Simulation summary

Crystal; Space group; Theory; Calculated energy gap [eV]
Ag2CrO2; P-3m1; r²SCAN+SOC; 0.00